{"formula": "H-covered Ru(0001) (θ = 1 ML, fcc sites)", "case": "surface Ru atom (bonded to 3 H and 9 Ru, and to C of the adsorbate; 0.5 Å above the adsorbate-free surface's top heavy atom) beside intact adsorbed CO, coverage 0.99 per nm²", "xc": "r2SCAN on r2SCAN+rVV10 geometries", "Bader charge of Ru (ground state) [e]": 0.34, "Bader charge of Ru (with the core hole, counting its charge) [e]": 0.01}
{"formula": "bare RuAl(110)", "case": "surface Ru atom (bonded to 6 Al and 4 Ru, and to O and C of the adsorbate; 0.1 Å above the adsorbate-free surface's top heavy atom; one of 2 alike) beside reacted Mo(CO)6 (split into C5MoO5 (on Al and Ru) and CO (on Al and Ru)), coverage 1.00 per nm²", "xc": "r2SCAN on r2SCAN+rVV10 geometries", "remark": "other products may be lower", "Bader charge of Ru (ground state) [e]": -1.43, "Bader charge of Ru (with the core hole, counting its charge) [e]": -1.32, "range of the initial-state Ru 3d5/2 shifts over the like atoms (highest less lowest) [eV]": 0.05}